Computed values

trigonal TiSn2S5Se (P3m1, #156) (uniaxial [0001] strain of +2.25%) was studied in PBE+D3(BJ), where its ⟨ε⊥⟩ equals -0.175 %.
Within rigid-ion Morse (force field), rhombohedral SnSiO4 (R-3m, #166) is found to have an incompressibility of 92 GPa.
A sheet of HfSnSeS3 was studied in revPBE, where its calculated energy band gap equals 0.30 eV.
Within DFT-PBEsol, YbAu2In (Fm-3m) (+1.5% biaxial strain in the (111) plane, other dimensions held) is found to have an average nearest-neighbor distance ⟨dNN⟩ of 2.950 Å, a shortest Au–X distance (X in the first shell) of 2.943 Å and a first-shell Au bond distance (max.) of 3.000 Å.
GeSi3 (P3m1) (+0.8% uniaxial strain along [0001]) was studied in MACE-MPA-0 (machine-learned potential), where its lowest optical phonon frequency at Γ (imaginary shown as negative) equals 116.4 1/cm.
Within DFT-PBEsol, Cd3Mg4S4Se3 (R3m) is found to have a formation energy of -1.00 eV/atom.
Within PET-OMat-S (machine-learned potential), monoclinic Al8P3As5 (Pm, #6) is found to have a lowest optical phonon frequency at Γ (imaginary shown as negative) of 60.86 1/cm.
Within DFT-PBE, hexagonal Mg2WB6 (magnesium tungsten boride) (P6/mmm, #191) (+1% (0001) biaxial strain) is found to have a density of states within about 0.2 eV of the Fermi energy of 0.256 states/eV per atom.